{"formula": "BCl3 on clean Au(111)", "case": "molecularly adsorbed at 0.86 per nm²", "xc": "r2SCAN+rVV10", "remark": "this method missed its lab check; the real surface's reconstruction is left out", "E_slab+ads − E_slab − E_ads,free [eV]": -0.52}